boron monophosphide (BP) [F-43m, #216], Ga_B at the (111) CTB, rotational twin, charge state 0; PBEsol on rescaled r2SCAN geometries (VASP) (remark: not checked against measurements); E<sub>seg</sub> at the site nearest the fault plane, negative for binding -0.118 eV
gold (Au) [Fm-3m, #225], Cu_Au at the (111) CTB; RPBE on rescaled r2SCAN geometries (VASP) (remark: not checked against measurements); E<sub>seg</sub> at the site nearest the fault plane, negative for binding 0.012 eV; E<sub>seg</sub> at the most stable site near the fault, negative for binding 0.008 eV
Ni-terminated δ-Ni<sub>2</sub>Si(100) with Nb substituted for one Ni atom 0.7 Å below the surface, lattice parameters b < a < c; rev-vdW-DF2 (remark: this method missed its lab check on pure metals; a host atom moved far off its site; reference state: a whole plane shifted sideways, so it may depend on the slab's size); energy of segregation from the corresponding site 3.8 Å deep to this site (negative if favorable) 0.13 eV
hafnium metal (Hf) [P6<sub>3</sub>/mmc, #194], Mn substituting for Hf at the I2 intrinsic stacking fault on (0001); RPBE on r2SCAN geometries (remark: not checked against measurements); E<sub>seg</sub> at the site nearest the fault plane, negative for binding -0.063 eV; E<sub>seg</sub> at the most stable site near the fault, negative for binding -0.097 eV
boron monoarsenide (BAs) [F-43m, #216], Ga_B at the (111) CTB, rotational twin, charge state 0; HSE06 on r2SCAN geometries (VASP) (remark: not checked against measurements); E<sub>seg</sub> at the site nearest the fault plane, negative for binding -0.091 eV
platinum (Pt) [Fm-3m, #225], Mn_Pt at the unstable stacking fault along the 1/6[11-2] slip path on (111); RPBE on r2SCAN geometries (remark: not checked against measurements); E<sub>seg</sub> at the site nearest the fault plane, negative for binding 0.018 eV; E<sub>seg</sub> at the most stable site near the fault, negative for binding -0.042 eV
F in place of one Al atom 2.9 Å below the Al-terminated NiAl(100) surface, F relaxes off the site; BEEF-vdW on rescaled rev-vdW-DF2 geometries (remark: the same calculation in rev-vdW-DF2 missed its lab check on pure metals); energy of segregation from the corresponding site 5.7 Å deep to this site (negative if favorable) -0.97 eV
titanium mononitride (TiN) [Fm-3m, #225], substitutional V on the Ti site at the coherent (111) twin boundary with the mirror plane on the cation layer; RPBE on r2SCAN geometries (remark: not checked against measurements); E<sub>seg</sub> at the site nearest the fault plane, negative for binding -0.080 eV; fault segregation energy on the r2SCAN ground-state site near the fault, not the most stable site in this method, negative means binding 0.037 eV
substitutional Hf at the Si site 2.1 Å below the Sc-terminated ScSi(010) surface, lattice parameters c < a < b, Hf relaxed off-site; r2SCAN+rVV10 on rescaled rev-vdW-DF2 geometries (remark: the same calculation in rev-vdW-DF2 missed its lab check on pure metals; a host atom moved far off its site; reference state: run without spin, though it may be magnetic); energy of segregation from the corresponding site 5.4 Å deep to this site (negative if favorable) -0.71 eV
hafnium mononitride (HfN) [Fm-3m, #225], Cl_N at the (111) CTB with a cation twin plane; r2SCAN (remark: not checked against measurements; the reference site may not be converged); E<sub>seg</sub> at the site nearest the fault plane, negative for binding -0.171 eV; Δγ per 1% of sites (dilute random solution estimate) 6.1 mJ/m²
cadmium(II) selenide (CdSe) [P6<sub>3</sub>mc, #186], Ag substituting for Cd at the I2 intrinsic stacking fault on (0001), in the q = -1 charge state; r2SCAN (VASP) (remark: not checked against measurements; uncertain by about 0.01 eV from the potential step across the fault); dopant segregation energy at the site closest to the fault plane, taken from the side of the polar fault with the lower dopant energy, negative values meaning segregation is favored 0.011 eV; dopant segregation energy at the most favorable site near the fault, taken from the side of the polar fault with the lower dopant energy, negative values meaning segregation is favored -0.004 eV
substitutional Sn at a site 2.2 Å below the Ti(0001) surface; r2SCAN+rVV10 on rescaled rev-vdW-DF2 geometries (remark: the same calculation in rev-vdW-DF2 missed its lab check on pure metals; magnetic, but relaxed without spin; reference state: magnetic, but relaxed without spin); energy of segregation from the corresponding site 4.5 Å deep to this site (negative if favorable) 0.35 eV
zinc(II) sulfide (ZnS) [F-43m, #216], substitutional Mg on the Zn site at the (111) intrinsic stacking fault, in the q = 0 charge state; PBEsol on r2SCAN geometries (remark: not checked against measurements); E<sub>seg</sub> at the site nearest the fault plane, negative for binding -0.026 eV
Ag [Fm-3m], Ga on Ag's site at the coherent twin boundary on (111); RPBE on rescaled r2SCAN geometries (VASP) (remark: not checked against measurements); E<sub>seg</sub> at the site nearest the fault plane, negative for binding -0.015 eV
wolfram (W) [Im-3m, #229], Fe_W at the (112) CTB; PBEsol on r2SCAN geometries (remark: not checked against measurements); E<sub>seg</sub> at the site nearest the fault plane, negative for binding 0.045 eV; E<sub>seg</sub> at the most stable site near the fault, negative for binding -0.339 eV
Ir in place of one Si atom 2.7 Å below the Si-terminated IrSi(011) surface, axes b < a < c; r2SCAN+rVV10 on rescaled rev-vdW-DF2 geometries (remark: the same calculation in rev-vdW-DF2 missed its lab check on pure metals; a whole plane shifted sideways, so it may depend on the slab's size; reference state: a whole plane shifted sideways, so it may depend on the slab's size); energy of segregation from the corresponding site 4.5 Å deep to this site (negative if favorable) 0.42 eV
single Sb-for-Ti substitution 4.2 Å deep in the Si-terminated C49-TiSi<sub>2</sub>(021) slab, axis setting a < c < b; rev-vdW-DF2 (remark: this method missed its lab check on pure metals; the real surface would probably be partly covered by its own adatoms; reference state: metastable, as a structure with a displaced host atom lies over 1 eV lower); energy of segregation from the corresponding site 4.5 Å deep to this site (negative if favorable) 0.25 eV
tantalum metal (Ta) [Im-3m, #229], Co_Ta at the unstable stacking fault along the 1/2[1-11] slip path on (110); r2SCAN (remark: not checked against measurements); E<sub>seg</sub> at the site nearest the fault plane, negative for binding 0.001 eV; Δγ per 1% of sites (dilute random solution estimate) 2.5 mJ/m²
SiC [P63mc], interstitial Cu at the quadruple Shockley stacking fault (4,4) on (0001), 4H polytype, Zhdanov numbers counted towards the Si face, charge +1; PBEsol on rescaled r2SCAN geometries (VASP) (remark: not checked against measurements; uncertain by about 0.01 eV from the potential step across the fault); segregation energy E<sub>fault</sub> − E<sub>far</sub> for the lowest site near the polar fault's middle, with E<sub>far</sub> taken on the side where the guest's energy is lower 0.046 eV
Rh_Co defect 0.9 Å beneath the Co/Si-terminated (100) surface of CoSi; BEEF-vdW on rescaled rev-vdW-DF2 geometries (remark: the same calculation in rev-vdW-DF2 missed its lab check on pure metals); energy of segregation from the corresponding site 4.3 Å deep to this site (negative if favorable) -0.42 eV
single Ir-for-Rh substitution 0.2 Å under the mixed Al–Rh termination of RhAl(110); RPBE on rescaled rev-vdW-DF2 geometries (remark: the same calculation in rev-vdW-DF2 missed its lab check on pure metals; reference state: run without spin, though it may be magnetic); energy of segregation from the corresponding site 4.3 Å deep to this site (negative if favorable) -0.01 eV
I_Ni defect 3.3 Å beneath the Ni/Si-terminated (010) surface of NiSi, lattice parameters b < a < c; RPBE on rescaled rev-vdW-DF2 geometries (remark: the same calculation in rev-vdW-DF2 missed its lab check on pure metals; metastable, as a structure with a displaced host atom lies over 1 eV lower; reference state: metastable, as a structure with a displaced host atom lies lower); energy of segregation from the corresponding site 5.0 Å deep to this site (negative if favorable) -0.31 eV
N-terminated ε-TaN(10-11) surface with one N atom 2.4 Å below it replaced by Mg, Mg moves off-site on relaxation; RPBE on rescaled rev-vdW-DF2 geometries (remark: the same calculation in rev-vdW-DF2 missed its lab check on pure metals; metastable, as the impurity lies over 1 eV lower away from the site; reference state: metastable, as a structure with a displaced host atom lies over 1 eV lower); energy of segregation from the corresponding site 4.8 Å deep to this site (negative if favorable) -1.69 eV